Simulation summary

According to mTASK, the (010) surface of In3Al2As4Sb [Imm2] (8.5 Å film) has an electron affinity of 3.24 eV.
At the r2SCAN level, La3Y6In9Bi2Te16 [P1] (dopants far apart) (remark: doubtful) shows a pair interaction energy E_int (negative values indicate attraction) of 0.106 eV.
At the rev-vdW-DF2 level, the V_Sn (q = 0) defect in MgScPd4Sn2 [R-3m] (32-atom host supercell) shows a density of states within about 0.4 eV of the Fermi energy of 0.436 states/eV per atom.
According to r2SCAN, the Ga_Ge defect in Hf3Ge [P1] (site fraction 1/8) has a ΔE_sub of 0.82 eV.
At the HSE06 level, the (1 0 1) surface plane of Nb2MoGa2 [P4/mbm] (10.9-Å-thick slab) shows a calculated energy band gap of 0.00 eV.
According to HSE06, the Sn_In defect in SrIn2P2 [R-3m] (site fraction 1/14) has a calculated widest gap in the density of states around EF of 0.688 eV and a calculated energy gap between occupied and unoccupied states of 0.000 eV.
According to r²SCAN+SOC, the (11-20) surface plane of ordered Hf0.5Ti0.5N [R-3m] (4.6-Å-thick slab) has a work function of 3.31 eV.
At the HSE06 level, the Cu_Ni defect in Heusler ScNi2Al (site fraction 1/16) shows a ΔE_sub of 0.47 eV.
At the r2SCAN level, Zr2Pt3Si4 [P21/c] shows a unit-cell edge length a of 7.666 angstrom, a cell parameter along the b axis of 7.186 angstrom and a lattice constant c of 5.464 angstrom.
According to HSE06, the V_N (q = 0) defect (next to 3 In and 1 Sc) in ScIn4AlN6 [C2] (36-atom host supercell) has a calculated widest gap in the density of states around EF of 1.376 eV, a calculated energy gap between occupied and unoccupied states of 0.401 eV, a total magnetization of the cell of 1 Bohr magnetons and a max. atomic spin moment ms of 0.084 Bohr magnetons.
At the rev-vdW-DF2 level, GeSbTe3 [P21/m] shows a cell volume per atom of 30.4 Å3/atom.
According to r2SCAN, Mo6RhPb [Pm-3] has a cell volume per atom of 16.2 Å3/atom.
According to LDA, the V_Co (q = 0) defect in Ru2CoNi3Al6 [P3m1] (48-atom host supercell) has a density of states within about 0.4 eV of the Fermi energy of 0.489 states/eV per atom.
According to MACE-MPA-0 (machine-learned potential), PtSbSe [Pmn21] (remark: without LO-TO splitting) has a highest-frequency Γ mode without LO–TO splitting of 191 cm⁻¹.
According to LDA, a sheet of Li2PdBr6 [P-31m] (1 monolayer) has a cleavage energy of 0.10 J/m^2.
At the rev-vdW-DF2 level, Ca2SOCl2 [C2] shows a cell volume per atom of 22.5 Å3/atom.